We ran DFT-PBEsol on La2Ag4AlCdIn2 (P4mm) (remark: doubtful: the cell and its end members may not have kept one structure) and found that its E_mix (ref. LaAg2AlIn and LaAg2CdIn, both P4/mmm) is 1.982 meV per atom.